rhombohedral Ag$_{2}$TeF$_{6}$ (R$\bar{3}$, no. 148) was studied in TM (remark: doubtful: it includes the strain energy of another functional's geometry), where its ΔE$_{f}$ equals -1.6 eV per atom.